Computed values

orthorhombic SnOHCl (Pmm2, #25) by BLYP → volume 19.3 Å³ per atom
monoclinic Ga2In2P3Sb (Cm, #8) by SevenNet-l3i5 (machine-learned potential) → volume 25.7 Å³ per atom
In4AlP5 (Imm2), -0.8% biaxial strain in the (100) plane by PBE → volume 24.9 Å³ per atom
Pb3ZrTi2O9 (Cmmm) by PBEsol → volume 12.8 Å³ per atom